compound	case	method	remark	core-level C 1s binding-energy shift (relative to C bonded to 3 H and O in gaseous MeOH) [eV]	initial-state part of the C 1s shift (relative to C bonded to 3 H and O in gaseous MeOH) [eV]	final-state (screening) part of the C 1s shift (relative to C bonded to 3 H and O in gaseous MeOH) [eV]
TMS-functionalized α-cristobalite SiO2(101) with 2.4 O-TMS and 2.4 OH per nm²	C atom (in a molecule with no bond to the surface; bonded to 3 H and O) of intact adsorbed MeOH, surface coverage 0.61 nm⁻²	r2SCAN ΔSCF on r2SCAN+rVV10 geometries	not checked against measurements; one of several forms of this termination	-1.25	-0.04	-1.21